crystal  symmetry  case  theory  remark  result
HfZrO4  Pc  Sr on Hf's site next to Sr on Hf's site, polar orthorhombic phase, Hf and Zr in alternate (001) planes, charge -1, spin 1/2, about C1 symmetry, nucleus: Sr with 8 O at 2.22 to 2.70 Å, part of the defect, 2.28 Å from the atom with the most spin  PBEsol on HSE06 geometries  this charge is never the stable one; the sign means little, as η is near 1  ⁸⁷Sr quadrupole coupling e²Qq/h 47.5 MHz
tetragonal TiSrO$_{3}$  I4/mcm, tetragonal  substitutional Cd on the Ti site, charge -1, spin 1/2, about C1 symmetry, nucleus: Sr with 11 O at 2.45 to 2.96 Å, 2.81 Å from the atom with the most spin  PBEsol on HSE06 geometries  this charge is never the stable one; some of the distortion may be the host's own  ⁸⁷Sr quadrupole coupling e²Qq/h -32.6 MHz; atomic spin population (Voronoi partitioning) -0.003 electrons
monoclinic HfO$_{2}$  P2$_{1}$/c, monoclinic  substitutional Sr on the Hf site paired with a H interstitial defect, charge 0, spin 1/2, about C1 symmetry, nucleus: Sr with 7 O at 2.30 to 2.49 Å and 1 H at 2.75 Å, part of the defect, 2.36 Å from the atom with the most spin  PBEsol on HSE06 geometries  this charge is never the stable one; the sign means little, as η is near 1  ⁸⁷Sr quadrupole coupling e²Qq/h -76.2 MHz